Calculated properties

* the gas-phase protolysis Ti(N(CH3)2)4 + H2O2 → Ti(N(CH3)2)3(OOH) + HN(CH3)2: transition-state theory with Eckart tunneling on ωB97M-V//ωB97X-D3(BJ) (remark: this method missed its lab check on rates; part of the path wasn't followed, so the barrier may be higher; overstated, as the saddle lies below the reactants) log10 of the rate constant in cm³ molecule⁻¹ s⁻¹ (100 °C, high-pressure limit) -12.9, log10 of the rate constant in cm³ molecule⁻¹ s⁻¹ (200 °C, high-pressure limit) -13.4, log10 of the rate constant in cm³ molecule⁻¹ s⁻¹ (300 °C, high-pressure limit) -13.6, log10 of the rate constant in cm³ molecule⁻¹ s⁻¹ (400 °C, high-pressure limit) -13.8
* clean Ta-terminated θ-TaN(0001), ordered monolayer of the carboxylic acid C19H38O2 (R-COOH → RCOO* + ½ H2, R = octadecyl), 4.48 molecules per nm², 1 per cell: rev-vdW-DF2 (remark: not checked against measurements; the uncoated surface has a lower, rebuilt form; a carboxylate has bent over, and binds through its carbon too) reaction energy per molecule (from the uncoated surface and the gas, negative if favourable) -4.58 eV, reaction energy per area (from the uncoated surface and the gas, negative if favourable) -20.6 eV/nm²